Crystal; Space group; Case; Method; Remark; Solution energy of Co relative to bulk Co and bulk Ni [eV]
NiAl; Pm-3m; Co on Ni's site; r²SCAN; not checked against measurements; 0.29